DFT results

formula; space group; case; functional; remark; result
InTlCuAgSe4; I-4; -; WC; doubtful: it includes the strain energy of another functional's geometry; ΔEf -0.27 eV atom⁻¹
Zn2HgCd3Te5Se; Cm; -; DFT-LDA; -; excess enthalpy over a mechanical mixture of Cm Cd3HgZn2Te6 and Cm Cd3HgZn2Se6 7.742 meV atom⁻¹
Ir3Hf2Sc; P4/mmm; -; HISS; -; electronic density of states near the Fermi level (within about 0.2 eV) 0.337 states/eV per atom
InLaOTe2; Pca21; constrained to the LaGaOTe2 lattice; MACE-MPA-0 (machine-learned potential); -; maximum zone-centre phonon frequency ω_max of the modelled cell 447.3 cm^-1
Be5Zn; F-43m; -; MACE-MPA-0 (machine-learned potential); -; lowest Γ-point phonon frequency excluding acoustic modes (imaginary reported as negative) 248.9 cm^-1
K2CaTiS4; P2/m; -; r²SCAN+D3(BJ)-ATM; -; volume 23.2 Å³ per atom
Ga2TeS; P63mc; biaxially strained by +1.6% in the (0001) plane; PBEsol+D3(BJ); -; "E_strain 3.694 meV atom⁻¹; average in-plane stress (tensile positive) 1.502 GPa"
BaMgAg2Al2; P-3m1; -; DFT-LDA; -; electronic density of states near the Fermi level (within about 0.2 eV) 0.505 states/eV per atom